Calculated properties

r2SCAN run on Nb2InB (space group R-3m) finished: reflectance (450 nm) = 51 %, reflectance (550 nm) = 50 %, reflectance (633 nm) = 50 %, reflectance (650 nm) = 50 %
r2SCAN run on Mg5 Pt6 Zn1 (space group Cmmm, No. 65) finished: reflectance (450 nm) = 57 %, reflectance (550 nm) = 60 %, reflectance (633 nm) = 64 %, reflectance (650 nm) = 64 %
r2SCAN run on Mn1 Ni1 Rh1 Sn1 (space group F4̄3m, No. 216) finished: reflectance (450 nm) = 38 %, reflectance (550 nm) = 44 %, reflectance (633 nm) = 44 %, reflectance (650 nm) = 44 %
r2SCAN run on Mo2 Sc1 (space group Fd3̄m, No. 227) finished: reflectance (450 nm) = 61 %, reflectance (550 nm) = 68 %, reflectance (633 nm) = 66 %, reflectance (650 nm) = 66 %
r2SCAN run on ScMg2ZrAg2Au2 (space group P-4m2) finished: reflectance (450 nm) = 41 %, reflectance (550 nm) = 48 %, reflectance (633 nm) = 52 %, reflectance (650 nm) = 52 %
r2SCAN run on As2 P2 Ti3 Zr1 (space group P3m1, No. 156) finished: reflectance (450 nm) = 45 %, reflectance (550 nm) = 48 %, reflectance (633 nm) = 52 %, reflectance (650 nm) = 52 %
r2SCAN run on V5Ir (space group Cmmm) finished: reflectance (450 nm) = 56 %, reflectance (550 nm) = 59 %, reflectance (633 nm) = 64 %, reflectance (650 nm) = 64 %
r2SCAN run on In2 Mg3 Pd2 (space group R3̄m, No. 166) finished: reflectance (450 nm) = 58 %, reflectance (550 nm) = 61 %, reflectance (633 nm) = 56 %, reflectance (650 nm) = 56 %
r2SCAN run on Al2 Ca1 Cu4 (space group I4/mmm, No. 139) finished: reflectance (450 nm) = 57 %, reflectance (550 nm) = 51 %, reflectance (633 nm) = 66 %, reflectance (650 nm) = 67 %
r2SCAN run on Au5 Ca2 Ga4 (space group Fmmm, No. 69) finished: reflectance (450 nm) = 50 %, reflectance (550 nm) = 62 %, reflectance (633 nm) = 68 %, reflectance (650 nm) = 69 %
r2SCAN run on In2 Mg1 Ni3 (space group P6/mmm, No. 191) finished: reflectance (450 nm) = 43 %, reflectance (550 nm) = 48 %, reflectance (633 nm) = 58 %, reflectance (650 nm) = 60 %
r2SCAN run on In1 S1 Sc2 (space group R3m, No. 160) finished: reflectance (450 nm) = 49 %, reflectance (550 nm) = 52 %, reflectance (633 nm) = 53 %, reflectance (650 nm) = 53 %
r2SCAN run on Nb1 Pt8 Ta2 (space group C2/m, No. 12) finished: reflectance (450 nm) = 55 %, reflectance (550 nm) = 54 %, reflectance (633 nm) = 56 %, reflectance (650 nm) = 56 %
r2SCAN run on Co3 Fe2 Si1 (space group Cmmm, No. 65) finished: reflectance (450 nm) = 52 %, reflectance (550 nm) = 50 %, reflectance (633 nm) = 52 %, reflectance (650 nm) = 52 %
r2SCAN run on Au1 Pt2 W1 (space group P4/mmm, No. 123) finished: reflectance (450 nm) = 61 %, reflectance (550 nm) = 57 %, reflectance (633 nm) = 64 %, reflectance (650 nm) = 65 %
r2SCAN run on C1 Zr3 (space group R3̄m, No. 166) finished: reflectance (450 nm) = 43 %, reflectance (550 nm) = 38 %, reflectance (633 nm) = 38 %, reflectance (650 nm) = 40 %
r2SCAN+rVV10 run on As1 K1 Se3 Tl1 (space group Pmmn, No. 59) finished: reflectance (450 nm) = 22 %, reflectance (550 nm) = 23 %, reflectance (633 nm) = 21 %, reflectance (650 nm) = 20 %
r2SCAN run on Sc4 Y1 Zn5 (space group P4/mmm, No. 123) finished: reflectance (450 nm) = 46 %, reflectance (550 nm) = 48 %, reflectance (633 nm) = 49 %, reflectance (650 nm) = 50 %
r2SCAN run on As2 Ca1 Pd1 Rh1 (space group I4̄m2, No. 119) finished: reflectance (450 nm) = 39 %, reflectance (550 nm) = 44 %, reflectance (633 nm) = 50 %, reflectance (650 nm) = 51 %
r2SCAN run on CaNiAl2 (space group Cmcm) finished: reflectance (450 nm) = 49 %, reflectance (550 nm) = 44 %, reflectance (633 nm) = 49 %, reflectance (650 nm) = 50 %
r2SCAN run on Si1 Sn1 Sr2 (space group Amm2, No. 38) finished: reflectance (450 nm) = 42 %, reflectance (550 nm) = 45 %, reflectance (633 nm) = 39 %, reflectance (650 nm) = 38 %
r2SCAN+rVV10 run on La8 Pt1 S3 Se4 (space group R3̄m, No. 166) finished: reflectance (450 nm) = 17 %, reflectance (550 nm) = 17 %, reflectance (633 nm) = 41 %, reflectance (650 nm) = 44 %
r2SCAN run on Cu5 Mg2 Ni1 (space group P4/mmm, No. 123) finished: reflectance (450 nm) = 55 %, reflectance (550 nm) = 71 %, reflectance (633 nm) = 75 %, reflectance (650 nm) = 76 %
r2SCAN run on Ni3 Si1 Zr2 (space group P6₃/mmc, No. 194) finished: reflectance (450 nm) = 55 %, reflectance (550 nm) = 59 %, reflectance (633 nm) = 58 %, reflectance (650 nm) = 58 %
r2SCAN run on Au5 Pd4 (space group Immm, No. 71) finished: reflectance (450 nm) = 53 %, reflectance (550 nm) = 58 %, reflectance (633 nm) = 62 %, reflectance (650 nm) = 63 %
r2SCAN run on Ge1 Ni2 Sc1 (space group P6₃/mmc, No. 194) finished: reflectance (450 nm) = 39 %, reflectance (550 nm) = 41 %, reflectance (633 nm) = 45 %, reflectance (650 nm) = 47 %
r2SCAN run on Sr2Mg3AgSn4 (space group P-4m2) finished: reflectance (450 nm) = 56 %, reflectance (550 nm) = 43 %, reflectance (633 nm) = 41 %, reflectance (650 nm) = 42 %
r2SCAN run on Al4 Mg1 Zn1 (space group Cmc2₁, No. 36) finished: reflectance (450 nm) = 88 %, reflectance (550 nm) = 86 %, reflectance (633 nm) = 84 %, reflectance (650 nm) = 84 %
r2SCAN run on B4 Ta1 V2 (space group Immm, No. 71) finished: reflectance (450 nm) = 49 %, reflectance (550 nm) = 51 %, reflectance (633 nm) = 55 %, reflectance (650 nm) = 56 %
r2SCAN run on AgAu4Ge (space group Amm2) finished: reflectance (450 nm) = 62 %, reflectance (550 nm) = 73 %, reflectance (633 nm) = 75 %, reflectance (650 nm) = 75 %
r2SCAN run on Ga1 Se3 Y4 (space group Cmmm, No. 65) finished: reflectance (450 nm) = 29 %, reflectance (550 nm) = 33 %, reflectance (633 nm) = 39 %, reflectance (650 nm) = 40 %
r2SCAN run on SrAg2Ga (space group P63/mmc) finished: reflectance (450 nm) = 58 %, reflectance (550 nm) = 51 %, reflectance (633 nm) = 62 %, reflectance (650 nm) = 67 %